When a single molybdenum adatom on Ru(0001) whose surface layer is a quarter Ta is calculated with PBEsol (remark: not checked against measurements; the added element's arrangement is assumed), the hopping diffusion barrier E_hop along the lowest-barrier direction is 1.479 eV.

When the gas-phase dissociative electron attachment e⁻ + TiF4(PMe3) → TiF3(PMe3)⁻ + F is calculated with PBE0-D3(BJ)//ωB97X-D3(BJ) (remark: not checked against measurements), the thermodynamic energy threshold E_thr at 0 K is 4.92 eV.

When O-vacancy defect near the interface between GeO₂ and Ge(001) (site with 2 bonded Ge neighbours, 0.8 Å into Ge from interface 2) is calculated with HSE06 (remark: one site in one model), the net spin moment of the cell at charge -2 is 0.00 μB and the minimum Ge–Ge distance across the vacancy (q = -2) is 2.83 angstrom.

We ran harmonic transition-state theory on rev-vdW-DF2 on the elementary step CH₂C(O)CHN(CH₂)CH₂O* + * → CH₂NCHC(CH₂)O* + HCHO* on Cu(111) (remark: this method missed its lab check on barriers) and found that its base-10 logarithm of the forward reaction rate constant in s⁻¹ at 200 °C is 4.6, its base-10 logarithm of the forward reaction rate constant in s⁻¹ at 300 °C is 6.2, its base-10 logarithm of the forward reaction rate constant in s⁻¹ at 400 °C is 7.4 and its log10 of the site-normalized backward rate constant in s⁻¹ at unit coverages, 300 °C is 10.3.

When aluminum-on-hafnium-site plus hafnium monovacancy pair in AlHf (Cmcm) is calculated with r2SCAN (remark: not checked against measurements; its lowest form is Al vacancy plus 2 × Al on Hf's site; a lower path may exist), the ΔVm (b axis) is 4.9 Å^3, the harmonic transition state theory (hTST) attempt frequency for jumps along b is 6.7 THz and the absolute value of the imaginary vibrational frequency of the transition state for the hop along b is 3.1 THz.

When an H on metal at interstitial H (charge -1) in amorphous In-Ga-Zn oxide (In:Ga:Zn = 4:2:3) is calculated with HSE06 on r2SCAN geometries (remark: such values missed their lab check, which had only other elements; a learned potential made the glass; some sites include a lasting rearrangement of the glass; most sites probably have a lower form), the ²H quadrupole coupling e²qQ/h (C_Q), average magnitude over 23 sites is 0.057 MHz, the lowest absolute value of C_Q(²H) across 23 sites is 0.034 MHz, the highest absolute value of C_Q(²H) across 23 sites is 0.077 MHz, the standard deviation (1σ) of the magnitude of the ²H quadrupolar coupling constant C_Q over 23 sites is 0.012 MHz, the size of the quadrupole coupling C_Q of ²H (mean over the 8 sites where it's bonded to 2 In) is 0.059 MHz and the size of the quadrupole coupling C_Q of ²H (mean over the 5 sites where it's bonded to 1 In and 1 Zn) is 0.066 MHz.

We ran ωB97X-D3(BJ) on an intermediate formed when Ta(CH₃O)₅ undergoes gas-phase ligand exchange with BH₃ to yield TaH(CH₃O)₄ and BH₂OCH₃ (singlet state, old and new bonds both present) and found that its d(Ta–O) for the bond broken by the reaction is 2.11 angstrom, its Mayer bond order of the Ta–O bond broken in the reaction is 0.51, its d(B–H) for the bond broken by the reaction is 1.28 angstrom, its Mayer bond order of the B–H bond broken in the reaction is 0.66, its Ta-H bond distance (bond that forms during the reaction) is 2.05 angstrom and its Ta-H Mayer bond order (bond formed by the reaction) is 0.32.

We ran transition-state theory on optB88-vdW//r2SCAN+rVV10 on the reaction O-H* + Ru(EtCp)2 → O-Ru(EtCp)* + EtCpH (Ru(EtCp)2 = bis(ethylcyclopentadienyl)ruthenium) at a full inhibitor layer of HCOOH (bound by HCOOH + OH* → CHO2* + H2O; 4.1 per nm²), less one molecule per cell, on amorphous SiO₂ with 4.1 OH/nm² (1.45 nm² surface unit cell, gas-phase pressure of 10 Pa) (remark: not checked against measurements; from a constrained structure, not a true saddle; one patch of a glass that a learned potential made; the slab has a lower form; with estimated vibrations) and found that its log10(r_net / s⁻¹) per site at 150 °C, competing reactions neglected is -24.1, its log10(r_net / s⁻¹) per site at 250 °C, competing reactions neglected is -20.2 and its log10(r_net / s⁻¹) per site at 350 °C, competing reactions neglected is -17.4.

When gaseous Mo(C2H4)(CO)3⁺ (doublet, cation of: tricarbonyl(ethylene)molybdenum) is calculated with B2GP-PLYP-D3(BJ)//ωB97X-D3(BJ), the electronic energy of the quartet relative to the doublet is 0.44 eV.

We ran B2GP-PLYP-D3(BJ)//ωB97X-D3(BJ) on the Cl-loss channel forming ZrCl₂(NC₄H₈)⁻ in DEA to gaseous ZrCl₃(NC₄H₈) (ligand: pyrrolidino) (remark: not checked against measurements) and found that its thermodynamic energy threshold E_thr at 0 K is 4.29 eV.

We ran r2SCAN+rVV10 on polar orthorhombic (Pca21) Hf₀.₅Zr₀.₅O₂ with Cd on 3.12% of the cation sites and compensating vacancies on 1.56% of the O sites (zero pressure, one Zr₁₆Hf₁₅CdO₆₃ SQS) and found that its mean Born dynamical charge of Cd is 2.48 e, its mean Born dynamical charge of Hf is 5.23 e, its mean Born dynamical charge of Zr is 5.31 e and its mean Born dynamical charge of O is -2.63 e.

We ran scalar-relativistic r2SCAN on an isolated Ca⁰–Rb⁰ atom pair (lowest-energy state found, with respect to the isolated atoms) (remark: not checked against measurements) and found that its interatomic potential at 3.25 Å is 0.373 eV, its interatomic potential at 3.5 Å is 0.090 eV and its interatomic potential at 3.75 Å is -0.108 eV.

When a bilayer of α-In2Se3-type In2S3 (fourfold side down) in AbBcA AcCbA stacking (sites labeled bottom to top, uppercase for anions and lowercase for cations) is calculated with HSE06-D3(BJ) on r2SCAN+rVV10 geometries (remark: not checked against measurements; a layer's own planes slip at some shifts, so it may keep its form only by symmetry), the potential step ΔV (upper minus lower vacuum) is -3389.1 mV.

When an O atom (bonded to 4 In; to 3 In without the defect; 3.94 Å from the defect) at an O vacancy (charge 0; the missing O was bonded to 3 In and 1 Zn; nearest metals In at 1.7 Å, In at 1.9 Å, Zn at 2.2 Å, In at 2.7 Å and In at 3.5 Å) in amorphous In-Ga-Zn oxide (In:Ga:Zn = 5:1:3) is calculated with r2SCAN (remark: not checked against measurements; a learned potential made the glass; with the core hole its sign may differ), the O 1s BE shift (initial state only) vs. mean O BE of the defect-free film is 0.20 eV and the change in the atom's initial-state O 1s binding energy on introducing the defect is 0.21 eV.

When gaseous GeO2 (name: germanium dioxide) is calculated with binary-encounter-Bethe (BEB) theory on Hartree-Fock orbitals with an ωB97M-V threshold (remark: not checked against measurements), the Maxwell-averaged electron ionisation rate coefficient ⟨σv⟩ at Te = 2 eV is 5.6e-17 m³/s, the Maxwell-averaged electron ionisation rate coefficient ⟨σv⟩ at Te = 3 eV is 6.4e-16 m³/s, the Maxwell-averaged electron ionisation rate coefficient ⟨σv⟩ at Te = 5 eV is 5.3e-15 m³/s and the Maxwell-averaged electron ionisation rate coefficient ⟨σv⟩ at Te = 10 eV is 3.3e-14 m³/s.

We ran LC-ωPBE-D3(BJ)/SMD//B3LYP-D4 with no outer waters and a literature proton hydration energy on the aqueous half-reaction [Ce(OH)(H2O)7]³⁺ + e⁻ ⇌ [Ce(OH)(H2O)7]²⁺ (remark: the same calculation in ωB97M-V/SMD missed its lab check; the method's mean absolute error on like measurements is 0.44 V) and found that its standard electrode potential relative to the standard hydrogen electrode (SHE) is 2.05 V.

When an O atom (bonded to 2 In and 2 Ga at 1.85 to 2.45 Å) in amorphous InGaZnO4 (cooled at 3 K/ps) (defect-free, quenched sample 1) is calculated with HSE06 on r2SCAN geometries (remark: such values missed their lab check; a learned potential made the glass), the C_Q (e²qQ/h) of ¹⁷O is 3.67 MHz.

We ran PBE0-D3(BJ)//ωB97X-D3(BJ) on the gas-phase dissociative electron attachment e⁻ + PtO → Pt⁻ + O (remark: not checked against measurements; includes a large, rough spin-orbit shift) and found that its thermodynamic energy threshold E_thr at 0 K is 2.02 eV.

When the aqueous cleavage of the Si-Si bond of Si(OH)-Si across the dimer of a nine-atom cage cut from Si(100) and capped with H (a cluster model of silicon) by OH⁻ (3 further explicit waters, etchant at 1 mol/L, direct path with no adduct) is calculated with LC-ωPBE-D3(BJ)/SMD//B3LYP-D4 (remark: this method missed its lab check; a lower path may exist), the ΔG‡ at 25 °C (maximum rise in G from the reactants or any prior minimum) is 69.9 kJ mol⁻¹ and the common logarithm of the transition-state theory (TST) rate per bond per second in 1 molar etchant at 25 °C is 0.5.

We ran HSE06 on an O vacancy near the interface of amorphous ZrO2 on amorphous Al2O3 (0.5 Å into the amorphous Al2O3 from interface 2, at a site bonded to 2 Al + 1 Zr) (remark: one site in one model; this method missed its lab check; includes rebonding) and found that its vertical trap level ET − EV(a-ZrO₂) for charge +1 → 0 is 4.87 eV, its Franck-Condon shift in the final state of the +1 → 0 charge transition is 1.74 eV, its vertical trap level ET − EV(a-ZrO₂) for charge 0 → +1 is 1.71 eV, its Franck-Condon shift in the final state of the 0 → +1 charge transition is 1.42 eV and its total mass-weighted displacement, +1/0 is 9.4 amu^½ Å.

When a single Ru adatom on one-layer WS₂ (unreacted on the surface) is calculated with HSE06+D3(BJ)//r2SCAN+rVV10 (remark: the same calculation in r2SCAN+rVV10 missed its lab check), the atomic binding energy to the surface, referenced to the atom in vacuum (positive if bound) is 2.45 eV.

We ran LAK on r2SCAN geometries on SnO2 (P42/mnm) with As on 4.17% of the Sn sites (1.1×10²¹ cm⁻³) (periodic array of neutral dopants, at the undoped r2SCAN lattice, no spin-orbit coupling) (remark: not checked against measurements; the mass is rough, as the band is strongly mixed) and found that its band velocity at the Fermi surface normalized to the undoped band's (corrected for the dopant array's band folding) is 0.93.

We ran r2SCAN+rVV10 on a vacuum-separated ZrO₂ (011) slab containing 6 cation planes and constructed from the non-centrosymmetric orthorhombic structure (space group Pca2_1) (polarization along the c axis, (1×2) surface cell, 1 O²⁻ added to the positive side and 1 removed from the negative side per 76 Å²) (remark: not checked against measurements) and found that its surface energy (mean of both faces) is 1.78 J m⁻², its excess energy over the monoclinic bulk crystal (space group P21/c) is 734.1 meV per cation, its bulk energy difference ΔE, parent phase minus monoclinic (P21/c) phase is 34.8 meV per cation and its vacuum-level shift on going from the negatively to the positively polarised face is 0.30 eV.

We ran r2SCAN on La substituting for Ca (LaCa) in calcium fluoride (Fm3̄m) (charge +1, atom: F with 1 La at 2.39 Å and 3 Ca at 2.40 Å, 2.4 Å from the defect) and found that its ground-state partial charge on fluorine from Bader analysis is -0.83 e and its defect-induced change in the Bader charge on fluorine is 0.02 e.

We ran HSE06 on H_i near the a-Al₂O₃/a-SiO₂ interface (3.6 Å from interface 2 in a-SiO₂, bonded to 1 O for q = +1 and to 1 Si for q = -1) (remark: one site in one model) and found that its net spin moment of the cell at charge +1 is 0.00 μB, its shortest bond length of the H atom, to O, charge state +1 is 0.968 angstrom and its IAO charge of the H atom, charge state +1 is 0.46 e.

We ran r2SCAN on r2SCAN+rVV10 geometries on intact adsorbed CHF3 on F-terminated amorphous Al₂O₃ (7.2 F nm⁻²) (adsorbate coverage of 0.90 per nm²) (remark: one small patch, and a learned potential made the glass; the surface is metastable, as it has a lower form) and found that its adsorbate-induced vacuum level shift relative to the adsorbate-free surface is -0.30 eV.

We ran rev-vdW-DF2 on the elementary step *SiCl₂OC(CH₃)(CHC(CH₃)(O)) → *acac + *SiCl₂ over IrSi(011) (Si-terminated, cell with b < a < c) (acac: acetylacetonate) (remark: not checked against measurements) and found that its reaction energy with each species adsorbed separately is -0.20 eV.

We ran transition-state theory with Eckart tunneling on ωB97M-V//ωB97X-D3(BJ) on the gas-phase ligand exchange MoOCl4 + SiH3N(CH3)2 → MoO(N(CH3)2)Cl3 + SiH3Cl (remark: not checked against measurements) and found that its log₁₀ reaction probability per collision (100 °C, high-pressure limit) is -10.3, its log₁₀ reaction probability per collision (200 °C, high-pressure limit) is -9.6, its log₁₀ reaction probability per collision (300 °C, high-pressure limit) is -9.1 and its log₁₀ reaction probability per collision (400 °C, high-pressure limit) is -8.8.

We ran transition-state theory on HSE06-D3(BJ)//r2SCAN+rVV10 on the reaction N-H* + Mo(MeCp)(CO)2(NO) → N-Mo(CO)2(NO)* + MeCpH (Mo(MeCp)(CO)2(NO) = dicarbonyl(methylcyclopentadienyl)(nitrosyl)molybdenum) at a full inhibitor layer of acetylacetone (enol) (bound by Hacac + NH2* → C5H7O2* + NH3; 3.4 per nm²) on non-crystalline Si₃N₄ with 4.3 surface NH₂ and 4.3 surface NH per square nanometer (1.16 nm² surface unit cell, gas-phase pressure of 10 Pa) (remark: not checked against measurements; from a constrained structure, not a true saddle; its edge-sharing tetrahedra may be unusually reactive; one patch of a glass that a learned potential made; the slab has a lower form; with estimated vibrations) and found that its log10 of the surface reaction rate constant relative to the adsorbed state, k in s⁻¹, T = 250 °C is -43.2.

When a (201)-oriented surface of platinum silicide (Pnma) (outer planes as cut: Pt/Si/Pt/Pt at depths of 0.0/0.2/0.3/1.3 Å, axes: 5.7 × 3.6 × 6.0 Å) is calculated with RPBE//rev-vdW-DF2 (remark: not checked against measurements), the work function φ is 4.95 eV. When PtSi (Pnma) is measured, the work function is 4.97 eV.

When a Ga atom (bonded to 5 O; to 4 O without the defect; 3.60 Å from the defect) at interstitial H (charge +1; as a hydroxyl; nearest metals Ga at 2.4 Å, In at 2.6 Å, In at 2.7 Å, In at 3.0 Å and Ga at 3.3 Å) in a-InGaZnO (In:Ga:Zn = 2:2:1) is calculated with r2SCAN (remark: not checked against measurements; a learned potential made the glass; includes a lasting rearrangement of the glass; without the cell's charged background, about 0.2 eV higher per unit of positive charge; with the core hole its sign may differ), the Ga 1s BE shift (initial state only) vs. mean Ga BE of the defect-free film is -0.14 eV and the change in the atom's initial-state Ga 1s binding energy on introducing the defect is 0.05 eV.

When the reaction Mo((CH3)3CN)2(CH3NCH2)(N(CH3)2)* → Mo((CH3)3CN)2(N(CH3)2)* + CH3NCH2* on Si-terminated Mo3Si(110) is calculated with optB88-vdW//rev-vdW-DF2 (remark: this method puts whole depositions too far uphill), the reaction energy with each species adsorbed separately is -0.61 eV.